Calculated properties

formula	symmetry	method	enthalpy of formation [eV atom⁻¹]
scandium copper sulfide (ScCuS₂)	P3m1, trigonal	PET-OMAD-S (machine-learned potential)	-1.36